We ran r²SCAN on CaCuF4 in I4/mcm and found that its largest spin magnetic moment in an atom-centered sphere is 0.77 Bohr magnetons and its total energy of the lowest non-AM ordering minus that of the lowest AM ordering is -1.8 meV per magnetic atom. We ran r²SCAN on MnBPO in No. 26 and found that its largest spin magnetic moment in an atom-centered sphere is 3.96 Bohr magnetons and its total energy of the lowest non-AM ordering minus that of the lowest AM ordering is -74 meV per magnetic atom. When cubic double perovskite FeCoLa$_{2}$O$_{6}$ is calculated with r2SCAN+U, the largest spin magnetic moment in an atom-centered sphere is 3.89 Bohr magnetons. We ran r²SCAN on intermetallic CrPt$_{3}$Cu$_{2}$ in No. 65 and found that its largest spin magnetic moment in an atom-centered sphere is 2.90 Bohr magnetons. We ran r²SCAN on francium mercury fluoride (Fr$_{2}$HgF$_{5}$) in No. 123 and found that its largest spin magnetic moment in an atom-centered sphere is 0.33 Bohr magnetons. When barium ruthenium nitride (Ba$_{8}$Ru$_{3}$N$_{8}$) in No. 12 is calculated with r²SCAN, the largest spin magnetic moment in an atom-centered sphere is 0.55 Bohr magnetons. When chromium tantalum oxide (CrTaO$_{4}$) in No. 14 is calculated with r2SCAN+U, the largest spin magnetic moment in an atom-centered sphere is 2.46 Bohr magnetons and the total energy of the lowest non-AM ordering minus that of the lowest AM ordering is -11 meV per magnetic atom. When CsTlRuF6 in Imm2 is calculated with r²SCAN, the largest spin magnetic moment in an atom-centered sphere is 1.15 Bohr magnetons. When CaCo3V4O12 in P1 is calculated with r2SCAN+U, the largest spin magnetic moment in an atom-centered sphere is 2.55 Bohr magnetons. When barium nickel plutonium sulfide (BaNiPu$_{2}$S$_{4}$) in No. 63 is calculated with r²SCAN, the largest spin magnetic moment in an atom-centered sphere is 4.72 Bohr magnetons and the total energy of the lowest non-AM ordering minus that of the lowest AM ordering is -63 meV per magnetic atom. When intermetallic HfNbMn$_{2}$ in No. 123 is calculated with r²SCAN, the largest spin magnetic moment in an atom-centered sphere is 3.49 Bohr magnetons and the total energy of the lowest non-AM ordering minus that of the lowest AM ordering is -321 meV per magnetic atom. We ran r2SCAN+U on iron platinum protactinium oxide (FePtPaO$_{6}$) in No. 163 and found that its largest spin magnetic moment in an atom-centered sphere is 4.02 Bohr magnetons, its splitting between spin-up and spin-down bands averaged over the top 1 eV of filled states is 0.026 eV, its mean spin-splitting energy over the first 1 eV of the unoccupied bands is 0.015 eV and its total energy of the lowest non-AM ordering minus that of the lowest AM ordering is 5.9 meV per magnetic atom.